{"compound": "a free-standing (001) film of 6 cation layers cut from polar orthorhombic (Pca21) HfO2", "system": "polar axis c, with 1 H2O taken up on each face and 1 × (H⁺ taken off on the positive face and H⁺ added on the negative face) per 26 Å² cell", "method": "r2SCAN+rVV10", "remark": "not checked against measurements", "surface stress f_xx (x along the 5.01 Å cell edge, tensile > 0) [N/m]": 0.81, "surface stress in the in-plane direction orthogonal to the 5.01 Å edge of the surface cell (positive values tensile) [N/m]": -0.43, "magnitude of the surface shear stress along the 5.01 Å cell edge [N/m]": 2.37}